CH3CH2CH2CH adsorbed on the Ru(10-11) surface was studied in r²SCAN+rVV10//rev-vdW-DF2 (remark: the same calculation in rev-vdW-DF2 missed its lab check; some starts fell apart, so it may be short-lived), where its formation energy relative to CH4(g) and H2(g) equals 1.93 eV.
A gain peak (mostly the antisymmetric C-H stretch of CH3 bonded to Si) in the infrared difference spectrum (after less before, reacting groups only, field normal to the surface, 20 cm-1 line width) of the step O-H* + SiMe3(NMe2) → O-SiMe3* + HNMe2 on hydroxylated bixbyite-type In2O3(111) (3.4 bridging OH nm⁻²) (A_cell = 1.8 nm²) was studied in r²SCAN+rVV10 (remark: not checked against measurements; noisy force constants; the product may have lower forms), where its IR intensity gain per cell, expressed as a single line of equal peak height equals 21 km/mol.
Within transition-state theory on optB88-vdW//r²SCAN+rVV10, the reaction MoCl5 → MoCl4* + Cl* at a full inhibitor layer of benzaldehyde (bound by benzaldehyde → C7H5O* + ½ H2; 2.0 per nm²) on clean (110) facet of W (A = 1.48 nm², P = 10 Pa) (remark: not checked against measurements; an unconfirmed saddle; other bonds change too; the inhibitors move aside, over an unknown barrier; with estimated vibrations) is found to have a log10 of the surface reaction rate constant relative to the adsorbed state, k in s⁻¹, T = 400 °C of 2.0.
The point defect H(As) in zinc-blende AlAs (#216) was studied in r²SCAN, where its nearest-neighbour H–Al distance, charge state +2 equals 1.94 angstrom, its off-center distance of the H dopant, charge state +2 equals 0.94 angstrom, its nearest-neighbour H–Al distance, charge state 0 equals 1.68 angstrom, its off-center distance of the H dopant, charge state 0 equals 1.38 angstrom, its nearest-neighbour H–Al distance, charge state -1 equals 1.77 angstrom and its off-center distance of the H dopant, charge state -1 equals 1.32 angstrom.
The reaction Cl* + H* → HCl(g) (recombinative desorption) at two neighbouring rebonded atoms at a step's foot (Ge-Cl and Ge-H) on Si(001)-(2×1):Cl surface with SB steps of the rebonded type, bare only at the reaction site (lateral cell area of 4.73 nm²) was studied in r²SCAN+rVV10 (remark: the saddle may be that of another motion), where its TS distance between the Cl and H atoms that become bonded equals 1.29 angstrom, its R(Ge-H) in the transition-state geometry, bond broken equals 3.72 angstrom, its R(Ge-Cl) in the transition-state geometry, bond broken equals 2.72 angstrom and its lower bound on ν_imag at the transition state equals 226 cm^-1.
An H atom (neighbours Ga at 1.66 Å (which has 3 O), In at 2.40 Å (4 O); nearest O at 2.79 and 2.80 Å) at an O vacancy holding one H (charge 0; as H on metal; the missing O was bonded to 2 In, 1 Ga and 1 Zn; nearest metals Ga at 1.9 Å, In at 2.4 Å, Zn at 2.5 Å, In at 2.6 Å and In at 3.6 Å) in amorphous In-Ga-Zn oxide (In:Ga:Zn = 3:2:1) was studied in HSE06 on r²SCAN geometries (remark: not checked against measurements; a learned potential made the glass; it may ionize in a larger cell; this form is never the stable one in HSE06), where its isotropic hyperfine coupling a_iso(¹H) equals 119 MHz, its ¹H A-tensor principal value (smallest by absolute value) equals 116 MHz, its ¹H HFCC (intermediate-magnitude principal component) equals 117 MHz and its principal ¹H hyperfine coupling constant of greatest magnitude equals 126 MHz.
fcc Pd was studied in r²SCAN+rVV10, where its relative change in optimized cell volume vs. vdW-DF2-B86R (rev-vdW-DF2) equals -1.6 %.
Within r²SCAN ΔSCF on r²SCAN+rVV10 geometries, a surface Zr atom (bonded to 6 O, and to F of the adsorbate; 1.2 Å below the adsorbate-free surface's top heavy atom) beside reacted F2 (split into 2 × F (on Zr)) on bare monoclinic ZrO2(-111) (coverage 0.75 per nm²) (remark: its lab check passed, but had no case like this; other products may be lower; less sure for a transition metal in a compound) is found to have a ΔE_B(Zr 3d5/2) relative to the substrate line of 0.38 eV, an initial-state Zr 3d5/2 chemical shift referenced to the substrate signal of 0.24 eV and a final-state (screening) contribution to the Zr 3d5/2 binding energy shift from the substrate line of 0.14 eV.
Within a mean-field microkinetic model on rev-vdW-DF2 (worse than guessing on published processes), thermal ALD of Al3Ti on Al-terminated Al3Ti(110) from Ti(CH3CH(CH3)O)4, then Al(CH3CH(CH2)CH3)3 (doses: 10 Pa for 2 s then 100 Pa for 10 s, with 5 s purges) (remark: this model missed its lab check; the model has no sink for the precursor's carbon, so any that stays limits growth; saturation is unsure, as dense layers rebuild the surface; no growth of Al3Ti, with solid C favoured; that may be false, as this functional puts deposition too far uphill; the co-reactant alone keeps depositing its own metal; not yet steady) is found to have a net growth per cycle (GPC) of Al at 100 °C of 0.46 atoms/nm², a net growth per cycle (GPC) of Ti at 100 °C of 0.029 atoms/nm², a net growth per cycle (GPC) of Al at 200 °C of 0.090 atoms/nm² and a net growth per cycle (GPC) of Ti at 200 °C of 0.00 atoms/nm².
The reaction O-H* + Hf(MeCp)2Me2 → O-Hf(MeCp)2Me* + CH4 (Hf(MeCp)2Me2 = dimethylbis(methylcyclopentadienyl)hafnium) on amorphous Al2O3 surface bearing 7.2 OH groups per nm² (A = 2.22 nm², P = 10 Pa) was studied in transition-state theory on r²SCAN+rVV10 (remark: this method missed its lab check on sticking probabilities; includes a surface proton's move; one patch of a glass that a learned potential made; the slab has a lower form), where its log10 of the site-normalised net rate (s⁻¹) at 150 °C, parallel reactions not considered equals 4.1, its log10 of the site-normalised net rate (s⁻¹) at 250 °C, parallel reactions not considered equals 3.9, its log10 of the site-normalised net rate (s⁻¹) at 350 °C, parallel reactions not considered equals 3.0 and its log10 of the site-normalised net rate (s⁻¹) at 450 °C, parallel reactions not considered equals 2.2.
Within LAK on r²SCAN geometries, an O atom (bonded to 2 In, 1 Ga and 1 Zn at 1.98 to 2.20 Å) in a-InGaZnO4 model prepared by cooling at 3 K/ps (defect-free quenched configuration #1) (remark: such values missed their lab check; a learned potential made the glass) is found to have a ¹⁷O C_Q of 3.86 MHz.
LaCu2Sn2 (P4/nmm) (r2SCAN structure) was studied in r²SCAN, where its ⟨v_F⟩ equals 6.99 ×10⁵ m/s.
Within r²SCAN, an interstitial H atom close to the interface of HfO2/SiO2 with Si0.75Ge0.25(001) pseudomorphically strained to Si (0.5 Å into the Si0.75Ge0.25 from interface 4, the lower (001) face of Si0.75Ge0.25 against SiO2, bonded to 1 Si at charge +1, bonded to 1 Si at charge -1, Fermi level at the VBM of Si0.75Ge0.25, against H2 molecules) (remark: one site in one model; not checked against measurements) is found to have a formation energy for a defect charge of +1 of 0.79 eV, a formation energy for a defect charge of 0 of 1.16 eV and a formation energy for a defect charge of -1 of 1.19 eV.
The band of the bend of OH bonded to Si (mixed with the Si-O stretch of OH bonded to Si; one mode per cell) at the reacting site before the step O-H* + (O)2HfCl2* → (O)3HfCl* + HCl (earlier: HfCl4 binds at O-H and loses Cl as HCl, then the grafted group loses Cl as HCl to another O-H) on amorphous SiO2 slab bearing 4.1 OH per square nanometer of surface (A_cell = 1.5 nm²) was studied in GGA-PBEsol (remark: such values missed their lab check in r2SCAN+rVV10; one small patch, and a learned potential made the glass), where its harmonic vibrational wavenumber ν̃ equals 887 cm^-1.
(cyclopentadienyl)tris(dimethylamido)hafnium adsorbed on a full inhibitor layer of 1-octanethiol (bound by OctSH → C8H17S* + ½ H2; 6.1 per nm²) on bare Cu(111) (1.48 nm² cell) was studied in r²SCAN+rVV10 (remark: not checked against measurements), where its molecular adsorption energy (negative if bound) equals -0.48 eV.
Within r²SCAN+rVV10, the reaction PH2* → PH* + H* (decomposition of an adsorbed fragment; the group's H moves to a surface Si atom that is two bonds from its site, and its P atom bonds to a surface Si atom that is two bonds from its site) at the two atoms of one dimer (Si-PH2 and Si-H) on otherwise clean Si(001)-2×1 at ε∥ = +3.0% (lateral cell area of 2.51 nm²) (remark: a bare dimer is flat rather than buckled in some state; a structure isn't fully relaxed; its electronic state is in doubt; on this stretched face a flat dimer may be lower) is found to have a zero-point correction to ΔE_rxn of 0.00 eV.